Calculated properties

At the r²SCAN level, BaScLiSSe2 (Cmcm) (-1% biaxial strain in the (100) plane) shows a maximum first-shell S–neighbour separation r_max of 2.611 Å and a lattice strain perpendicular to the (100) planes of 0.635 %.